PET-OMAD-S (machine-learned potential) predicts that ordered Al0.75Ga0.25Sb0.75As0.25 (space group #160) has a Voigt–Reuss–Hill shear modulus of 30.09 GPa, a polycrystalline Young's modulus (Hill) of 76.05 GPa, a highest zone-center phonon frequency of the computed cell of 336.5 1/cm and an alloy formation enthalpy from the P-43m parent compounds Al3GaSb4 and Al3GaAs4 of 16.85 meV per atom.
PET-OMAD-S (machine-learned potential) predicts that InGa2Al2As5 (space group I-4m2) has a Voigt–Reuss–Hill shear modulus of 32.65 GPa, a polycrystalline Young's modulus (Hill) of 83.51 GPa, an elastic stiffness coefficient c11 of 113.4 GPa, an elastic stiffness coefficient c12 of 26.84 GPa, an elastic stiffness coefficient c13 of 48.36 GPa and an elastic stiffness coefficient c33 of 91.97 GPa.
PET-OMAD-S+D3(BJ) (machine-learned potential) predicts that ordered Hg0.5Zn0.5S (space group #3) has a Voigt–Reuss–Hill shear modulus of 26.20 GPa, a polycrystalline Young's modulus (Hill) of 70.48 GPa and an isotropic Poisson ratio (VRH) of 0.345.
MACE-MPA-0 (machine-learned potential) predicts that Mn2CaPAs (space group #156) has a Voigt–Reuss–Hill shear modulus of 36.65 GPa, a polycrystalline Young's modulus (Hill) of 91.81 GPa, an elastic stiffness coefficient c11 of 95.97 GPa, an elastic stiffness coefficient c12 of 40.54 GPa, an elastic stiffness coefficient c13 of 36.84 GPa and an elastic stiffness coefficient c33 of 142.4 GPa.
PET-OMat-S (machine-learned potential) gives HfBaTe3 (space group #62) a Voigt–Reuss–Hill shear modulus of 21.11 GPa and a polycrystalline Young's modulus (Hill) of 54.21 GPa.
PBE+D3(BJ) gives BiSbSeTe2 (space group #160) a Voigt–Reuss–Hill shear modulus of 24.56 GPa, a polycrystalline Young's modulus (Hill) of 60.91 GPa, an elastic stiffness coefficient c11 of 82.84 GPa, an elastic stiffness coefficient c12 of 20.02 GPa, an elastic stiffness coefficient c13 of 26.38 GPa and an elastic stiffness coefficient c33 of 48.29 GPa.
SevenNet-l3i5 (machine-learned potential) predicts that B1 hafnium monocarbide has a Voigt–Reuss–Hill shear modulus of 173.3 GPa, a polycrystalline Young's modulus (Hill) of 419.6 GPa, an elastic stiffness coefficient c11 of 501.9 GPa, an elastic stiffness coefficient c12 of 111.5 GPa and an elastic stiffness coefficient c44 of 160.1 GPa. In experiments on it, the shear modulus is 179 GPa (ceramic, 298 K, self-bonded sintered compact), the Young's modulus is 421 GPa (298 K), the C11 is 500 GPa (B1 NaCl, 298 K), the C12 is 114 GPa (B1 NaCl, 298 K) and the C44 is 180 GPa (B1 NaCl, 298 K).
Stillinger-Weber (force field) gives ordered Cd0.75Zn0.25Se0.25S0.25Te0.5 (space group #8) a Voigt–Reuss–Hill shear modulus of 26.21 GPa, a polycrystalline Young's modulus (Hill) of 67.62 GPa, a highest zone-center phonon frequency of the computed cell of 384.7 1/cm, an alloy formation enthalpy from the Cmm2 parent compounds Cd3ZnSe2Te2 and Cd3ZnS2Te2 of 0.609 meV per atom, an isotropic Poisson ratio (VRH) of 0.290 and a polycrystalline longitudinal elastic wave velocity vl of 3.980 km s⁻¹.
MACE-MPA-0 (machine-learned potential) predicts that RuMnP2 (space group #26) has a Voigt–Reuss–Hill shear modulus of 121.4 GPa, a polycrystalline Young's modulus (Hill) of 304.5 GPa, an isotropic Poisson ratio (VRH) of 0.254, a polycrystalline longitudinal elastic wave velocity vl of 7.094 km s⁻¹, a vt (polycrystal) of 4.074 km s⁻¹ and a θD from elastic constants of 582.5 K.
DFT (PBE) predicts that Ga3AlSb4 (space group Cm) has a Voigt–Reuss–Hill shear modulus of 28.38 GPa, a polycrystalline Young's modulus (Hill) of 70.41 GPa, an isotropic Poisson ratio (VRH) of 0.240, a Vickers hardness (empirical model) of 4.286 GPa, a polycrystalline longitudinal elastic wave velocity vl of 4.077 km s⁻¹ and a vt (polycrystal) of 2.383 km s⁻¹.
PET-OMAD-S (machine-learned potential) predicts that Al4TaTi (space group #38) has a Voigt–Reuss–Hill shear modulus of 73.84 GPa, a polycrystalline Young's modulus (Hill) of 184.3 GPa, an isotropic Poisson ratio (VRH) of 0.248, a polycrystalline longitudinal elastic wave velocity vl of 6.083 km s⁻¹, a vt (polycrystal) of 3.521 km s⁻¹ and a θD from elastic constants of 465.2 K.
PET-MAD-S 1.6 (machine-learned potential) gives ordered NbAs0.25P0.75 (space group #5) a Voigt–Reuss–Hill shear modulus of 96.44 GPa and a polycrystalline Young's modulus (Hill) of 242.7 GPa.
MACE-MPA-0+D3(BJ) (machine-learned potential) predicts that ordered In0.6Ga0.4P0.4As0.6 (space group #160) has a Voigt–Reuss–Hill shear modulus of 25.38 GPa, a polycrystalline Young's modulus (Hill) of 67.26 GPa, an elastic stiffness coefficient c11 of 105.4 GPa, an elastic stiffness coefficient c12 of 46.77 GPa, an elastic stiffness coefficient c13 of 38.09 GPa and an elastic stiffness coefficient c33 of 120.2 GPa.
MACE-MPA-0+D3(BJ) (machine-learned potential) predicts that Y2O3 (space group R-3c) has a Voigt–Reuss–Hill shear modulus of 59.73 GPa, a polycrystalline Young's modulus (Hill) of 156.6 GPa, an elastic stiffness coefficient c11 of 246.8 GPa, an elastic stiffness coefficient c12 of 131.0 GPa, an elastic stiffness coefficient c13 of 88.08 GPa and an elastic stiffness coefficient c33 of 170.9 GPa. In the lab, Y2O3 (Ia-3) shows a shear modulus of 67 GPa. In the lab, Y2O3 (cubic, Ia-3) shows a Young's modulus of 165 GPa (ceramic).
PET-MAD-S 1.6 (machine-learned potential) gives ordered W0.5Mo0.5Ge0.5Si1.5 (space group #38) a Voigt–Reuss–Hill shear modulus of 164.6 GPa and a polycrystalline Young's modulus (Hill) of 383.1 GPa.
MACE-MPA-0 (machine-learned potential) predicts that TaP4 (space group #15) has a Voigt–Reuss–Hill shear modulus of 52.02 GPa and a polycrystalline Young's modulus (Hill) of 136.1 GPa.
GFN1-xTB (tight binding) gives ordered Al0.5Ga0.5As (space group #123) a Voigt–Reuss–Hill shear modulus of 28.63 GPa, a polycrystalline Young's modulus (Hill) of 76.55 GPa and an alloy formation enthalpy from the Fm-3m parent compounds AlAs and GaAs of -15.82 meV per atom.
MEAM (force field) gives Ni3Fe2Mn (space group #47) a Voigt–Reuss–Hill shear modulus of 56.17 GPa and a polycrystalline Young's modulus (Hill) of 152.2 GPa.
MACE-MPA-0 (machine-learned potential) predicts that ordered Na0.75Li0.25NbN2 (space group #166) has a Voigt–Reuss–Hill shear modulus of 74.04 GPa, a polycrystalline Young's modulus (Hill) of 186.9 GPa, an elastic stiffness coefficient c11 of 337.0 GPa, an elastic stiffness coefficient c12 of 91.89 GPa, an elastic stiffness coefficient c13 of 40.50 GPa and an elastic stiffness coefficient c33 of 207.5 GPa.
PET-OMAD-S (machine-learned potential) predicts that PbSnSi2Ge4 (space group #82) has a Voigt–Reuss–Hill shear modulus of 28.49 GPa, a polycrystalline Young's modulus (Hill) of 73.55 GPa, a highest zone-center phonon frequency of the computed cell of 373.9 1/cm, an alloy formation enthalpy from the I-42m parent compounds SnSi3Ge4 and SnPb3Ge4 of 8.584 meV per atom, an isotropic Poisson ratio (VRH) of 0.291 and a polycrystalline longitudinal elastic wave velocity vl of 4.170 km s⁻¹.
MACE-MPA-0 (machine-learned potential) gives ordered Zr0.75Ti0.25O2 (space group #21) a Voigt–Reuss–Hill shear modulus of 38.74 GPa, a polycrystalline Young's modulus (Hill) of 107.5 GPa, an alloy formation enthalpy from the I41/amd parent compounds TiO2 and ZrO2 of 20.18 meV per atom, an isotropic Poisson ratio (VRH) of 0.387, a polycrystalline longitudinal elastic wave velocity vl of 6.925 km s⁻¹ and a vt (polycrystal) of 2.973 km s⁻¹.
MACE-MPA-0 (machine-learned potential) gives ordered Zn0.5Cd0.5SnO3 (space group #146) a Voigt–Reuss–Hill shear modulus of 35.58 GPa, a polycrystalline Young's modulus (Hill) of 97.75 GPa, a highest zone-center phonon frequency of the computed cell of 585.1 1/cm, an alloy formation enthalpy from the R-3 parent compounds CdSnO3 and ZnSnO3 of 7.640 meV per atom, an isotropic Poisson ratio (VRH) of 0.374 and a polycrystalline longitudinal elastic wave velocity vl of 5.129 km s⁻¹.
MACE-MPA-0 (machine-learned potential) gives Ga4AlSb5 (space group Imm2) a Voigt–Reuss–Hill shear modulus of 25.53 GPa and a polycrystalline Young's modulus (Hill) of 65.46 GPa.
PET-MAD-S 1.6 (machine-learned potential) predicts that ordered Hf0.2Zr0.2Ti0.6N (space group #44) has a Voigt–Reuss–Hill shear modulus of 142.6 GPa, a polycrystalline Young's modulus (Hill) of 356.0 GPa, a highest zone-center phonon frequency of the computed cell of 559.2 1/cm and an alloy formation enthalpy from the Immm parent compounds HfZr4N5 and HfTi4N5 of 31.09 meV per atom.